Simulation summary

| compound | space group | case | expt. | functional | remark | mean electron mass [m_e] |
|---|---|---|---|---|---|---|
| MgTiO3 | P4mm | - | - | optB88-vdW | doubtful | 1.00 |
| beta-Si3N4 | - | +2.25% (0001) biaxial strain, out-of-plane dimension fixed | Si3N4 (amorphous): electron mass 0.5 m_e (film, approximate value) | DFT-PBEsol | - | 0.74 |
| ordered Ge0.125Si0.875 | R3m | +2% (0001) biaxial strain, out-of-plane dimension fixed | - | DFT (LDA) | - | 0.28 |
| B2NAs | P-6m2 | - | - | rev-vdW-DF2 | - | 0.33 |
| Sc2Se2Te | - | atomically thin sheet, biaxially strained in plane by +1.2% | - | DFT (LDA) | - | 0.74 |
| ZnSnO2 | P4mm | - | - | DFT (LDA) | doubtful | 0.34 |
| α-MoTe2 | - | - | - | rev-vdW-DF2 | - | 0.49 |
| ordered Sn0.25Si0.75O2 | Immm | - | - | BLYP | - | 0.33 |